DFT results

Task: estimate the r2SCAN result for Bi2HgInSb2 in Pm.
Answer: density 8.774 g/cm³, mean distance to the nearest neighbour 3.060 Å, lattice constant a 5.621 Å, lattice constant b 4.362 Å, lattice constant c 7.540 Å and β of the conventional cell 90.92 °

Q: What does PET-MAD-S 1.6 (machine-learned potential) give for AlAg6Mg in P4/mmm?
A: The lowest optical phonon at the zone centre (negative if imaginary) is 41.23 cm⁻¹.

Q: What does rVV10 give for MoZr5 in Cmmm?
A: The calculated band gap is 0.00 eV.

Task: estimate the r2SCAN result for β-molybdenum disilicide (under biaxial strain of -1.2% in the (10-10) plane).
Answer: lowest optical phonon at the zone centre (negative if imaginary) 200.7 cm⁻¹